With PBE, we obtain for the (11-20) CuGaSSe surface (P3m1, trigonal) (3.9 Å thin film) a mean distance to the nearest neighbour of 2.286 Å, a distance between the film's outermost nuclei of 2.789 Å and a shortest distance between two atoms of 2.263 Å.
With PBEsol, we obtain for the (100) ThCo2Si2 surface (I4/mmm, tetragonal) (6.0 Å thin film) a mean distance to the nearest neighbour of 2.367 Å, a distance between the film's outermost nuclei of 4.098 Å and a shortest distance between two atoms of 2.152 Å.
With rev-vdW-DF2, we obtain for the (110) ordered PbTe0.5S0.5 surface (P4/mmm, tetragonal) (9.4 Å thin film) an electron affinity of 4.26 eV.
With PBEsol, we obtain for a neutral vacancy on the Mn sublattice (V_Mn) in TaMnB4 (R3m, rhombohedral) (biaxially strained by +1% in the (0001) plane, cell of 24 atoms) a density of states within about 0.4 eV of the Fermi level of 0.401 states/eV per atom, a spin polarisation near the Fermi level of 4.06 %, a net spin moment of the cell of 0.320 μB and a largest spin moment on one atom of 0.123 μB.
With revPBE, we obtain for a (100) film of WP (about 11 Å thick) a calculated band gap of 0.00 eV.
With PBEsol, we obtain for WRuO4 (Cmmm, orthorhombic) a lowest optical phonon at the zone centre (negative if imaginary) of 131.6 cm⁻¹.
Calculations on the (010) In3PAsSb surface (Imm2, orthorhombic) (6.5 Å thin film) with PBEsol yield a mean distance to the nearest neighbour of 2.622 Å, a distance between the film's outermost nuclei of 5.161 Å and a shortest distance between two atoms of 2.539 Å.
Calculations on a substitutional Ge impurity at the Si site (Ge_Si) (next to 2 Si, 4 Ti and 2 Zr) in ordered Zr0.25Ti0.75Si2 (Amm2, orthorhombic) (1 in every 24 substituted) with r2SCAN yield a substitution energy of 0.23 eV.
With PBE, we obtain for Nb substituting for Ta in TaFe2 (Fd-3m) (1 in 8) (remark: doubtful: it includes the strain energy of another functional's geometry) a substitution energy of 0.21 eV.
With r2SCAN, we obtain for Sr2SnZrO6 (I4/m, tetragonal) a volume of 13.6 Å³/atom.
Calculations on TiP (Fm-3m, cubic) with PBEsol yield a lattice constant a of 4.931 Å.
With PBEsol, we obtain for MnFeGe2 (P2_1, monoclinic) a lattice constant a of 4.648 Å, a lattice constant b of 4.656 Å, a lattice constant c of 4.654 Å, a density of 8.443 g/cm³, a mean distance to the nearest neighbour of 2.367 Å and a β of the conventional cell of 90.27 °.